| Crystal | Symmetry | Method | Remark | Calculated bandgap [eV] |
|---|---|---|---|---|
| BiGa₂Al₃As₆ (bismuth gallium aluminum arsenide) | #156 | SOGGA | doubtful: the gap is so narrow that the bands may be crossed or inverted | 0.07 |
| ordered BCl₁.₅I₁.₅ | #174 | DD-PBE0 | - | 5.40 |